Calculated properties

M-YNbO<sub>4</sub> by DFT (r2SCAN) -> lowest optical phonon frequency at Γ (imaginary shown as negative) 132.0 1/cm, lattice thermal conductivity (κ<sub>xx</sub> + κ<sub>yy</sub> + κ<sub>zz</sub>)/3 at 300 K 5.027 W/mK, average κ<sub>L</sub> at 300 K (isotopically pure) 5.030 W/mK
monoclinic MgGeO<sub>3</sub> [P2<sub>1</sub>/m], under biaxial strain of +2.4% in the (001) plane by r2SCAN+D3(BJ) -> lowest optical phonon frequency at Γ (imaginary shown as negative) 88.61 1/cm